| formula | space group | system | functional | remark | surface energy [J/m²] |
|---|---|---|---|---|---|
| BaZn | Pm3̄m | (110) face, 11.3 Å film | vdW-DF3-opt1 | doubtful: it includes the strain energy of another functional's geometry | 0.57 |
| In₃Ga₂P₅ | I4̄m2 | (100) face, 6.0 Å film | GGA-PBEsol | - | 0.78 |
| Hf₅Ru₄Ni | P4/mmm | (110) face, 9.0 Å film | HSE06 hybrid DFT | doubtful: it includes the strain energy of another functional's geometry | 2.33 |
| LaPtRhGe₂ | P4/nmm | (100) face, 8.5 Å film | r2SCAN+SOC | - | 1.33 |
| LaY₄Au₅ | P4/mmm | (110) face, 5.0 Å film | HSE06 hybrid DFT | doubtful: it includes the strain energy of another functional's geometry | 0.98 |
| cobalt digermanide | I4/mcm | (101) face, 5.6 Å film | BLYP | doubtful: it includes the strain energy of another functional's geometry | 0.39 |
| Ta3Pd | Cmmm | (100) surface, 3.4 Å film | HSE12s | doubtful: it includes the strain energy of another functional's geometry | 2.71 |
| NiAgCu₂ | I4/mmm | (100) face, 5.6 Å film | r2SCAN meta-GGA | - | 1.65 |
| CaPd2Sn | P63/mmc | (10-10) surface, 3.9 Å film | r2SCAN meta-GGA | - | 1.24 |
| Rb₄OBr₂ | I4/mmm | (001) face, 8.5 Å film | DFT-LDA | - | 0.14 |
| Ag₂HgGeS₃Se | Cm | (010) face, 4.0 Å film | r2SCAN+SOC | doubtful: it includes the strain energy of another functional's geometry | 0.39 |
| TiRhCoSn | F4̄3m | (110) face, 8.7 Å film | DFT-LDA | not the ground state; doubtful: it includes the strain energy of another functional's geometry | 1.69 |
| Ta3NbC2N2 | P-6m2 | (11-20) surface, 6.0 Å film | PET-OMat-S (machine-learned potential) | - | 2.50 |
| Bi2Se3 | P21/m | (100) surface, 21.7 Å film | WC | doubtful: it includes the strain energy of another functional's geometry | 0.13 |
| TlAsTe₂ | R3m | (112̄0) face, 4.2 Å film | GGA-PBEsol | - | 0.23 |
| Hf₂Zn₃ | Cmcm | (001) face, 8.4 Å film | HISS | doubtful: it includes the strain energy of another functional's geometry | 1.85 |
| B2 ScAu | - | (110) face, 9.5 Å film | HSE06 hybrid DFT | doubtful: it includes the strain energy of another functional's geometry | 1.23 |
| RuSeTe | P213 | (001) surface, 12.3 Å film | HISS | doubtful: it includes the strain energy of another functional's geometry | 1.01 |
| LaNi2BiSb | P4/nmm | (100) surface, 6.8 Å film | GGA-PBEsol | - | 0.96 |
| Cs₂AgAuTe₂ | P6̄m2 | (112̄0) face, 9.5 Å film | GGA-PBEsol | - | 0.25 |
| Sc2CuGa3 | P3m1 | (11-20) surface, 8.4 Å film | HSE06 hybrid DFT | doubtful: it includes the strain energy of another functional's geometry | 1.53 |
| FePd6Zn5 | C2/m | (100) surface, 19.6 Å film | BEEF-vdW | doubtful: it includes the strain energy of another functional's geometry | 1.11 |
| Ti₂CoGa₃ | P6₃/mmc | (101̄0) face, 8.7 Å film | PET-OMat-S (machine-learned potential) | - | 1.30 |
| MgHf₄N₅ | I4/m | (110) face, 10.0 Å film | GGA-PBEsol | - | 2.62 |
| Co₃Pt₄Cu | P4/mmm | (110) face, 5.7 Å film | MACE-MPA-0 (machine-learned potential) | - | 1.95 |
| IrRh₃ | Pm3̄m | (111) face, 6.6 Å film | r2SCAN meta-GGA | - | 2.32 |
| TiNi₂Si₂ | P4/nmm | (100) face, 7.1 Å film | r2SCAN meta-GGA | - | 2.09 |
| BaAsF | Cmcm | (001) face, 8.7 Å film | vdW-DF | doubtful: it includes the strain energy of another functional's geometry | 0.51 |
| Ba₃Rh | Cmcm | (100) face, 10.6 Å film | HSE06 hybrid DFT | doubtful: it includes the strain energy of another functional's geometry | 0.46 |
| ZrNi₂Si₂ | I4/mmm | (100) face, 5.6 Å film | r2SCAN+rVV10 | - | 2.64 |
| Mg2AgAlS4 | I-42m | (100) surface, 5.7 Å film | r2SCAN meta-GGA | - | 0.92 |
| ScIrBi | F4̄3m | (110) face, 9.0 Å film | vdW-DF3-opt1 | doubtful: it includes the strain energy of another functional's geometry | 1.23 |